First-principles data

At the r2SCAN level, CuMnCr4Se8 in F-43m (at 600 K) shows a size of cubic forces relative to harmonic forces in per cent for classical thermal motion of 26, a percentage contribution of four-phonon processes to the scattering of heat-carrying phonons of 12 and a Wigner coherence term as a percentage of total κL of 5. At the r²SCAN+rVV10 level, rhombohedral Br8 Ca3 Eu1 in R-3m (at 300 kelvin) shows a frequency ω at which the normalized cumulative κL reaches 50% of 55 cm-1 and a frequency ω at which the normalized cumulative κL reaches 90% of 94 cm-1. According to r2SCAN, tetragonal ordered Hf₀.₅Zr₀.₅O₂ in P-4m2 has a slope of the CB edge energy vs. temperature at T = 300 K in a fixed cell of -0.05 meV/K, a zero-point shift ΔE_CBM excluding lattice expansion of -181 meV and an electron–phonon renormalisation of the conduction band minimum at 300 K with fixed lattice parameters of -179 meV. At the r²SCAN + SOC level, electrons as charge carriers in antiperovskite Sc₃PbB (remark: The undoped crystal's own electrons and holes change the coefficient by 10 μV/K or more up to 10²¹ per cm³ at 300 K, up to 10²¹ at 600 K and up to 10²¹ at 900 K, and the second set's often at heavier doping and lower temperature too. Those values, of which some even have their sign reversed, hang on the overlap, and on giving electrons and holes the same relaxation time. r2SCAN can close a real gap. HSE06 gives these bands no gap) shows a maximum PF/τ at 300 K of 3.0 ×10¹⁰ W/(m K² s), a maximum PF/τ at 600 K of 2.8 ×10¹⁰ W/(m K² s) and a maximum PF/τ at 900 K of 1.7 ×10¹⁰ W/(m K² s).